Computed values

Compound & Symmetry & Case & experimental value & Functional & Remark & Result \\
\hline
AlCdSbSe & R3m & - & - & CAM-B3LYP & without LO-TO splitting & highest phonon wavenumber at q = 0 (without LO–TO splitting) 346 cm^-1 \\
ordered In$_{0.5}$Ga$_{0.5}$P$_{0.5}$As$_{0.5}$ & Pmm2 & uniaxial strain ∥ [001]: -2.4% & - & DFT-LDA & - & computed minimum direct band gap 0.389 eV \\
Ca$_{2}$CdPd$_{2}$ & C2/m & - & - & DFT (r2SCAN) & - & N(E) within ~0.4 eV of E$_{F}$ 0.409 states/eV per atom; highest Gamma-point phonon wavenumber of the calculated cell 208.7 cm^-1 \\
Al$_{2}$Ta$_{2}$Ti & P4/mbm & - & - & MACE-MPA-0 (machine-learned potential) & - & B$_{0}$ 191 GPa \\
ordered Mg$_{0.5}$Cd$_{0.5}$Se & P-4m2 & (001) in-plane biaxial strain of -3.6% & - & WC & - & strain-induced change in total energy 10.28 meV atom⁻¹; mean in-plane stress (negative in compression) -1.691 GPa \\
CuPd$_{2}$Ti & I4/mmm & - & - & DFT (r2SCAN) & - & N(E) within ~0.2 eV of E$_{F}$ 0.463 states/eV per atom; mean Fermi speed 4.246 10⁵ m/s; Drude ħω_p (rms average over x, y and z) 4.270 eV; ω$_{p}$ (basal plane) 3.802 eV; ρ × λ (directional average) 13.18 10⁻¹⁶ Ω m²; ρ$_{0λ}$ within the basal plane 17.00 10⁻¹⁶ Ω m² \\
Bi$_{2}$GeS$_{2}$Te$_{2}$ & R3m & - & - & optB88-vdW & - & enthalpy of formation -0.36 eV per atom \\
CaCdSn & P6$_{3}$mc & - & - & rMS-RPBEl & - & enthalpy of formation -0.54 eV per atom \\
white tin (elemental tin) & - & uniaxial strain ∥ [110]: +1.5% & unstrained Sn (I41/amd): band gap 0 eV (a metal, no gap) & HISS+SOC & - & computed bandgap energy 0.00 eV \\
Br$_{2}$ClSi & C2/m & - & - & GW (G0W0@HSE06) & - & computed minimum direct band gap 7.318 eV \\
NaHSe & I4mm & - & - & vdW-DF2 & - & elastic constant C$_{11}$ 47.33 GPa; elastic constant C$_{12}$ 17.48 GPa; elastic constant C$_{13}$ 2.84 GPa; elastic constant C$_{33}$ 15.24 GPa; elastic constant C$_{44}$ -38.29 GPa \\
AlCuRh$_{2}$ & P4/mmm & - & - & DFT (r2SCAN) & - & enthalpy of formation -0.56 eV per atom \\